Computed values

Task: estimate the SevenNet-l3i5 (machine-learned potential) result for tetragonal PbTiO3 (P4mm) (+2.4% uniaxial strain parallel to [001]).
Answer: energy difference ΔE with respect to the unstrained lattice 0.832 meV atom⁻¹ and uniaxial stress (tension positive) 0.805 GPa

Q: What does SevenNet-l3i5 (machine-learned potential) give for Cd6S3Se2Te (P3m1) (+1.5% biaxial strain in the (0001) plane, other dimensions held)?
A: The energy difference ΔE with respect to the unstrained lattice is 4.077 meV atom⁻¹ and the mean in-plane stress (negative in compression) is 1.456 GPa.

Q: What does PET-MAD-S 1.6 (machine-learned potential) give for a 2D sheet of TaSnS3Se (strained +2% along both in-plane axes)?
A: The energy difference ΔE with respect to the unstrained lattice is 7.121 meV atom⁻¹ and the avg. in-plane σ2D (tension > 0) is 1.436 N/m.

Q: What does SevenNet-0 (machine-learned potential) give for beta-quartz SiO2 (uniaxial [1-100] strain of -3.6%, laterally clamped)?
A: The energy difference ΔE with respect to the unstrained lattice is 10.89 meV atom⁻¹ and the uniaxial stress (tension positive) is -6.886 GPa.